Computed values

With HSE06+D3(BJ), we obtain for hexagonal ditungsten trinitride an energy of formation of -0.02 eV per atom.
Calculations on Cs2CaClI3 (Immm) with r2SCAN yield an energy of formation of -2.12 eV per atom.